DFT results

Q: What does r2SCAN+rVV10 give for InAlSb2 (space group R3m, rhombohedral) (at T = 600 K)?
A: The ω at 50% κ_ph accumulation is 39 cm⁻¹ and the ω at 90% κ_ph accumulation is 86 cm⁻¹.